{"compound": "gas-phase reaction InMe3 + H2O → InMe2(OH) + CH4", "method": "ωB97M(2)//PBE0-D3(BJ)", "remark": "not checked against measurements; the barrier from the reactants' complex may be much higher", "single-step enthalpy barrier at 298 K from separated reactants [kJ/mol]": 41.0}
{"compound": "D019 Al3Y(0001) with a flat, clean surface", "system": "primitive surface cell", "method": "PBEsol + Boltzmann transport", "remark": "the same calculation in r2SCAN missed its lab check on pure metals", "diffuse scattering fraction 1 - p (0 for specular scattering)": 0.330, "resistivity increase due to surface scattering times film thickness, per surface, for thick films [μΩ cm nm]": 20.12, "1 - p, unrelaxed (0 for a specular surface)": 0.333, "resistivity increase due to surface scattering times film thickness, per surface, for thick films with specularity set to zero [μΩ cm nm]": 60.94}